DFT results

According to DFT-r2SCAN, InNaO4Sn [I-4, #82] has a computed minimum direct band gap of 2.445 eV.

At the PET-OMAD-S (machine-learned potential) level, BaPbS4Sr2 [P2/m, #10] shows a shear modulus (VRH average) of 28.04 GPa, an E_VRH of 70.81 GPa, a VRH Poisson's ratio of 0.263, a longitudinal wave velocity of the polycrystalline aggregate of 4.243 km/s, a polycrystalline transverse sound velocity of 2.407 km/s and a θD from elastic constants of 263.1 K.

At the HLE16 level, InHOSe [P21/m] shows an average electronic part of the relative permittivity of 4.316 and a long-wavelength refractive index n∞ averaged over polarisation directions of 2.078.

At the DFT-PBEsol level, AlGaInN3 [P3m1, #156] shows a θD from elastic constants of 546.2 K.

At the vdW-DF3-opt1 level, Au3F2S [Immm, #71] (ε_[100] = +0.8%, uniaxial) shows a N(E) within ~0.2 eV of EF of 0.248 states/eV per atom, a total energy per atom referenced to zero strain of 0.185 meV atom⁻¹ and a stress along the uniaxial loading direction (positive for tension) of 0.515 GPa.

At the r2SCAN+SOC level, Au3TaZn2 [P4/mmm, #123] shows an E_f of -0.19 eV per atom.

According to HSE12s, Cd3NiO4 [Pmmm, #47] (remark: doubtful) has a directional harmonic mean hole mass ⟨1/mh*⟩⁻¹ of 0.682 mₑ.

At the B3PW91 level, high-cristobalite AlO4P shows a computed energy gap of 7.74 eV. As measured, AlO4P (phase not stated) has an optical gap of 8.1 eV.

At the SevenNet-0 (machine-learned potential) level, CoHfNiTa [Amm2, #38] shows a shear modulus (VRH average) of 31.40 GPa, an E_VRH of 89.36 GPa, a VRH Poisson's ratio of 0.423, a longitudinal wave velocity of the polycrystalline aggregate of 4.247 km/s, a polycrystalline transverse sound velocity of 1.552 km/s and a θD from elastic constants of 211.8 K.

At the MACE-MPA-0 (machine-learned potential) level, LaSiZn [P63/mmc, #194] shows an E_f of -0.66 eV per atom.

At the DFT-PBEsol level, HfYZr [P3m1, #156] shows a calculated density of 8.191 g cm⁻³, a mean nearest-neighbour (NN) spacing of 3.126 Å, a length of lattice vector a of 3.235 Å, a lattice parameter c of 8.023 Å and an average nearest-neighbor distance at the 12-coordinate Hf site of 3.220 Å.

According to DFT-PBEsol, Be4Pb2S3Se3 [P3m1, #156] has an E_f of -0.60 eV per atom.

At the DFT-HSE06 level, HfOSn [P3m1, #156] shows a N(E) within ~0.2 eV of EF of 0.230 states/eV per atom and a ⟨vF⟩ of 8.899 10⁵ m/s.

At the r2SCAN+rVV10 level, Cl6In2Ti [C2/m, #12] shows a cell volume per atom of 26.1 Å^3/atom.

According to PBEsol+DMFT, B2CuLaRu [I-4m2, #119] has a computed energy gap of 0.00 eV.

At the DFT-PBEsol level, MnHfH6 [R-3m] shows a computed energy gap of 0.00 eV.

At the DFT-PBEsol level, AgInTe2 [P-4m2] shows a θD from elastic constants of 158.6 K. When AgInTe2 (I-42d) is measured, the Debye temperature is 155.9 K (extrapolated to 0 K).

At the rVV10 level, Mo3Se8Zr [P-3m1, #164] (constrained to the Hf3ZrSe8 lattice) shows a N(E) within ~0.4 eV of EF of 0.931 states/eV per atom, a spin polarization near EF of 0.91 % and a maximum site-projected spin moment of 0.101 Bohr magnetons.

According to HISS, BaSrAgGe [R3m] has a N(E) within ~0.2 eV of EF of 0.543 states/eV per atom and a ⟨vF⟩ of 2.970 10⁵ m/s.

According to evGW0@r2SCAN, Ba3O4Pt [I4/mmm, #139] has a computed energy gap of 2.88 eV.

At the PET-OMAD-S (machine-learned potential) level, zinc-blende Si0.5Ge0.5 shows a cell volume per atom of 21.2 Å^3/atom.

At the DFT-PBEsol level, LiRhS2 [P-3m1, #164] shows an E_f of -0.89 eV per atom.

At the DFT-r2SCAN level, TaFe2Ni [P4/mmm] (at 2.5 GPa) shows a frequency of the lowest Γ-point optical mode (negative values denote imaginary frequencies) of 166.2 cm-1.

According to DFT-HSE06, Al2GeS [I-42d, #122] has a cell volume per atom of 22.0 Å^3/atom.

According to PET-MAD-S 1.6 (machine-learned potential), Au2BiCa2Sb [P-4m2, #115] has an ω_max(Γ) of the simulation cell of 203.0 cm-1 and a mixing energy relative to AuCaBi and AuCaSb in the F-43m structure of 1.455 meV atom⁻¹.

At the SG4 level, MgPd6W [P4/mmm, #123] shows a N(E) within ~0.2 eV of EF of 0.354 states/eV per atom.

At the DFT-r2SCAN level, Cu2LaLuO2Se2 [P4mm, #99] (constrained to the LaLuCu2O2Te2 lattice) shows a mean nearest-neighbour (NN) spacing of 2.423 Å and an average nearest-neighbor distance at the 4-coordinate Se site of 2.582 Å.

According to rVV10, MnS2 [R-3m] (+3.6% biaxial strain in the (0001) plane) has a total magnetic moment per atom of 0.99 μ_B/atom.

At the r2SCAN0+SOC level, ordered BaSe0.25Te0.75 [Pmmm, #47] shows a computed minimum direct band gap of 2.978 eV.

At the vdW-DF-cx level, Ni5Re [P-62m, #189] shows a N(E) within ~0.2 eV of EF of 1.307 states/eV per atom.

According to optB86b-vdW, AgAs4Au2Ba4Cu [Imm2, #44] has a N(E) within ~0.4 eV of EF of 0.163 states/eV per atom.

According to DFT-r2SCAN, AgAu6Cd [Cmmm, #65] has a frequency of the lowest Γ-point optical mode (negative values denote imaginary frequencies) of 51.30 cm-1.